First-principles data

compound  symmetry  functional  result
Hf₂N₂S  P-3m1  r2SCAN+rVV10  frequency of the softest optical mode at the Brillouin-zone center 122 1/cm; highest zone-centre vibrational frequency including the LO shift 702 1/cm; mean infrared-active phonon frequency 231 1/cm
CsBr₃  Pnma  r2SCAN+rVV10  frequency of the softest optical mode at the Brillouin-zone center 19 1/cm; highest zone-centre vibrational frequency including the LO shift 230 1/cm
LuYCl₃  C2/m  r2SCAN+rVV10  frequency of the softest optical mode at the Brillouin-zone center 71 1/cm; highest zone-centre vibrational frequency including the LO shift 272 1/cm
CaLaN₂H  R3m  r2SCAN+rVV10  frequency of the softest optical mode at the Brillouin-zone center 121 1/cm; highest zone-centre vibrational frequency including the LO shift 3241 1/cm; mean infrared-active phonon frequency 190 1/cm
β-SnS  Cmcm  r2SCAN+rVV10  frequency of the softest optical mode at the Brillouin-zone center -94 1/cm; highest zone-centre vibrational frequency including the LO shift 295 1/cm
BeP₂O₆  I4₁/a  r2SCAN+rVV10  frequency of the softest optical mode at the Brillouin-zone center 34 1/cm; highest zone-centre vibrational frequency including the LO shift 1389 1/cm
Ti₄NiH₅  Imm2  DFT (PBEsol)  frequency of the softest optical mode at the Brillouin-zone center 110 1/cm; maximum phonon frequency ω_max at the Gamma point (no NAC) 1410 1/cm; frequency ω for in-phase motion of hydrogen and its periodic copies 1279 1/cm
RbTaWO₆  Imma  r2SCAN+rVV10  frequency of the softest optical mode at the Brillouin-zone center -143 1/cm; highest zone-centre vibrational frequency including the LO shift 973 1/cm
Cs₂TeSe₂  Cmc2₁  r2SCAN+rVV10  frequency of the softest optical mode at the Brillouin-zone center 29 1/cm; highest zone-centre vibrational frequency including the LO shift 220 1/cm; mean infrared-active phonon frequency 66 1/cm
Tl3Ag2BiTe4  C2/m  r2SCAN+rVV10  frequency of the softest optical mode at the Brillouin-zone center 26 1/cm; phonon ω_max 126 1/cm
Ge₂TeI₂  R3m  r2SCAN+rVV10  frequency of the softest optical mode at the Brillouin-zone center 47 1/cm; highest zone-centre vibrational frequency including the LO shift 186 1/cm; mean infrared-active phonon frequency 70 1/cm
Cu3AuB4Se8  P-4  r2SCAN+rVV10  frequency of the softest optical mode at the Brillouin-zone center 37 1/cm; highest zone-centre vibrational frequency including the LO shift 624 1/cm
α-PtO2  P-3m1  r2SCAN+rVV10  frequency of the softest optical mode at the Brillouin-zone center 525 1/cm; highest zone-centre vibrational frequency including the LO shift 652 1/cm; minimum eigenvalue of the static dielectric tensor 3.92
defect chalcopyrite CdAl2Te4  I-4  r2SCAN+rVV10  frequency of the softest optical mode at the Brillouin-zone center 53 1/cm; highest zone-centre vibrational frequency including the LO shift 338 1/cm
NaPb₂Br₅  C2/c  r2SCAN+rVV10  frequency of the softest optical mode at the Brillouin-zone center 25 1/cm; highest zone-centre vibrational frequency including the LO shift 209 1/cm; mean infrared-active phonon frequency 32 1/cm
SnGe₂Te₃  P3m1  r2SCAN+rVV10  frequency of the softest optical mode at the Brillouin-zone center 52 1/cm; highest zone-centre vibrational frequency including the LO shift 173 1/cm
Na₃SCl  R3c  r2SCAN+rVV10  frequency of the softest optical mode at the Brillouin-zone center 95 1/cm; highest zone-centre vibrational frequency including the LO shift 318 1/cm; mean infrared-active phonon frequency 145 1/cm
Th(CN₂)₂  I4/mcm  r2SCAN+rVV10  frequency of the softest optical mode at the Brillouin-zone center 96 1/cm; highest zone-centre vibrational frequency including the LO shift 2257 1/cm
SrBiI  P4/nmm  r2SCAN+rVV10  frequency of the softest optical mode at the Brillouin-zone center -102 1/cm; maximum phonon frequency ω_max at the Gamma point (no NAC) 128 1/cm
Li₂BeF₄  Pnma  r2SCAN+rVV10  frequency of the softest optical mode at the Brillouin-zone center 32 1/cm; highest zone-centre vibrational frequency including the LO shift 931 1/cm
KAuSe  Cmme  r2SCAN+rVV10  frequency of the softest optical mode at the Brillouin-zone center 53 1/cm; highest zone-centre vibrational frequency including the LO shift 261 1/cm
ZrAs  Fm-3m  DFT (r2SCAN)  frequency of the softest optical mode at the Brillouin-zone center 227 1/cm; maximum phonon frequency ω_max at the Gamma point (no NAC) 227 1/cm
Sb2S3  Pnma  r2SCAN+rVV10  frequency of the softest optical mode at the Brillouin-zone center 18 1/cm; highest zone-centre vibrational frequency including the LO shift 350 1/cm; mean infrared-active phonon frequency 55 1/cm
LaRhSe  F-43m  r2SCAN+rVV10  frequency of the softest optical mode at the Brillouin-zone center 72 1/cm; phonon ω_max 182 1/cm